C interstitial at the 61.9° Σ17 (1 -5 5)/(-7 -1 1) asymmetric GB of CaF2-type CoSi2, MLFF-screened site, rank 14 out of 107 counting from the most stable, areal solute concentration 0.99 atoms/nm² by RPBE (remark: not checked against measurements) -> E_seg (vs. most stable site in bulk CoSi2, negative = bound) -0.31 eV